We ran DFT-r2SCAN on ZnSrGe₂O₆ (C2/c) and found that its average volume per atom is 14.4 Å^3/atom.
When electrons in Ga2Se5 (C2/m) is calculated with r2SCAN+SOC, the largest ratio of power factor to scattering time at 300 K is 6.7 ×10¹⁰ W/(m K² s), the largest ratio of power factor to scattering time at 600 K is 21 ×10¹⁰ W/(m K² s) and the largest ratio of power factor to scattering time at 900 K is 35 ×10¹⁰ W/(m K² s).
We ran HSE06+SOC on free carriers (electrons) in Ba₃P₁₄ (P2₁/c) and found that its 900 K Seebeck coefficient when doped to 1e+18 carriers per cubic centimeter is -720 μV/K, its 900 K Seebeck coefficient when doped to 1e+19 carriers per cubic centimeter is -522 μV/K, its 900 K Seebeck coefficient when doped to 1e+20 carriers per cubic centimeter is -325 μV/K and its 900 K Seebeck coefficient when doped to 1e+21 carriers per cubic centimeter is -138 μV/K.
We ran r2SCAN+U on ZnMnF6 (R-3) (at 600 K) and found that its phonon thermal conductivity along the a axis is 2.5 W m⁻¹ K⁻¹, its κ_lat (b axis) is 2.5 W m⁻¹ K⁻¹ and its κ_L along c is 3.3 W m⁻¹ K⁻¹.
We ran DFT-r2SCAN on lithium aluminum molybdate (LiAlMo₂O₈) (P1̄) and found that its temperature derivative of the energy gap at 300 K is -1.43 meV/K, its energy gap shift due to zero-point motion is -922 meV, its band gap renormalization at 300 K is -1205 meV, its change in band gap from 0 to 300 K is -283 meV and its average electronic dielectric constant is 3.40.
When ZnCu₂O₄ (Fd3̄m) (at 300 K) is calculated with DFT-r2SCAN, the median mean free path (MFP) of heat-conducting phonons is 180 nm, the median speed of heat-carrying phonons is 3.4 km s⁻¹ and the median lifetime of heat-carrying phonons is 44 ps.
When p-type carriers in iron trialuminide (FeAl₃) (P4₂/mnm) is calculated with HSE06+SOC, the 900 K Seebeck coefficient when doped to 1e+18 carriers per cubic centimeter is 250 μV/K, the 900 K Seebeck coefficient when doped to 1e+19 carriers per cubic centimeter is 378 μV/K, the 900 K Seebeck coefficient when doped to 1e+20 carriers per cubic centimeter is 232 μV/K and the 900 K Seebeck coefficient when doped to 1e+21 carriers per cubic centimeter is 88 μV/K.
We ran DFT-r2SCAN on BaRu2O8 (C2/m) (remark: without LO-TO splitting) and found that its highest optical phonon frequency at Γ is 916 1/cm.